Simulation summary

Calculations on the (100) tetragonal CsTl2NbTe4 surface in I-42m, No. 121 (12.3 Å thick) with SevenNet-l3i5 (machine-learned potential) yield a surface energy of 0.08 J/m2.
Calculations on the (010) orthorhombic NbV2C surface in Cmcm, No. 63 (8.8 Å thick) with PET-OMAD-S (machine-learned potential) yield a surface energy of 2.64 J/m2.
With PET-OMat-S (machine-learned potential), we obtain for tetragonal CuAl2AsSe2 in I-4m2, No. 119 a volume of 22.6 Å³/atom.
Calculations on the (100) tetragonal Mn5ZnGa2 surface in I4/mmm, No. 139 (3.8 Å thick) with HSE12 (remark: doubtful: the cells may be in different spin or electronic states, so their differences needn't come from the stated change) yield a work function of 4.07 eV.
With HSE06, we obtain for tetragonal K5CoPoO2 in P4/mmm, No. 123 (remark: doubtful) a calculated widest gap near the Fermi level of 1.972 eV.
Calculations on the (11-20) rhombohedral CdZn3Se2Te2 surface in R3m, No. 160 (8.4 Å thick) with GGA-PBEsol yield a calculated smallest direct gap of 1.621 eV.
With rVV10, we obtain for a free-standing 2D crystal of rhombohedral GeTiSe3 in R-3, No. 148 (2 layers thick) a net moment of 0.00 μB/atom.
With PBEsol+DMFT, we obtain for hexagonal BaMn3As3 in P63/m, No. 176 a largest lasting moment of a d shell in the paramagnet of 0.756 μB, a largest instantaneous moment of a d shell of 2.120 μB and a mass enhancement of the quasiparticles of 1.863.
With LDA, we obtain for the (010) orthorhombic Zr4Co surface in Ibam, No. 72 (18.9 Å thick) a density of states within about 0.2 eV of the Fermi level of 1.321 states/eV per atom.
With GGA-PBEsol, we obtain for a neutral vacancy on the As sublattice in cubic Cr3As in Pm-3n, No. 223 (32-atom host supercell) a density of states within about 0.4 eV of the Fermi level of 0.849 states/eV per atom.
With MS-B86bl, we obtain for the (0001) surface of Ru4Rh3 in P63/m (10.7 Å film) (remark: doubtful: it includes the strain energy of another functional's geometry) a surface energy of 2.64 J/m2.
With PET-OMAD-S (machine-learned potential), we obtain for a neutral vacancy on the Ga sublattice (site 3 of 3) in tetragonal Y2Ir3CoGa4 in P-4m2, No. 115 (30 atoms per supercell, pure elements as reference) a defect formation energy of 1.47 eV.
With r²SCAN, we obtain for the (101) tetragonal Nb4VMn5 surface in P4/mmm, No. 123 (8.8 Å thick) a mean distance to the nearest neighbour of 2.457 Å, a distance between the film's outermost nuclei of 8.057 Å and a shortest distance between two atoms of 2.262 Å.
Calculations on ZnHg4SeTe4 in P1 with B1WC (remark: doubtful: it includes the strain energy of another functional's geometry) yield an energy of mixing from Zn5SeTe4 and Hg5SeTe4 in the I-4 structure of 3.540 meV/atom.
Calculations on trigonal CoPtF6 in P-31c, No. 163 with r²SCAN yield an energy of formation of -1.83 eV/atom.
Calculations on neutral Ti on the Ge site in orthorhombic TiGeO4 in P21212, No. 18 (24-atom host supercell) with HSE06 yield a calculated widest gap near the Fermi level of 3.864 eV and a calculated gap between filled and empty levels of 3.864 eV.
Calculations on tetragonal Ca4CuGa in I422, No. 97 with r²SCAN yield a lattice constant a of 7.367 Å and a lattice constant c of 6.590 Å.
With PET-OMAD-S (machine-learned potential), we obtain for the (100) orthorhombic Ba3Al2Sn2 surface in Immm, No. 71 (11.4 Å thick) a surface energy of 0.67 J/m2.
Calculations on the (100) surface of In2PAs in Pca21 (10.9 Å film) with GGA-PBEsol yield an ionization energy of 4.91 eV.
Calculations on a N atom occupying a C lattice site (site 5 of 6) in trigonal TiMo3Si2C6 in P3m1, No. 156 (1 out of 24) with GAM (remark: doubtful: it includes the strain energy of another functional's geometry) yield a substitution energy of -1.16 eV.
With GGA-PBEsol, we obtain for the (001) tetragonal TiVGe surface in P4/nmm, No. 129 (21.0 Å thick) a density of states within about 0.2 eV of the Fermi level of 0.853 states/eV per atom, a spin polarisation near the Fermi level of 17.71 % and a largest spin moment on one atom of 0.515 μB.
With r²SCAN+SOC, we obtain for an In atom occupying a Hg lattice site in tetragonal AgHg2AlSe4 in I-42m, No. 121 (1 out of 8) (remark: doubtful: it includes the strain energy of another functional's geometry) a substitution energy of -0.23 eV.
Calculations on the (010) orthorhombic Ru2AgCu3 surface in Amm2, No. 38 (6.3 Å thick) with HSE06 yield a density of states within about 0.2 eV of the Fermi level of 0.433 states/eV per atom.
With r²SCAN+D3(BJ), we obtain for orthorhombic AgCu5 in Amm2, No. 38 (remark: doubtful: it includes the strain energy of another functional's geometry) an energy of formation of 0.10 eV/atom.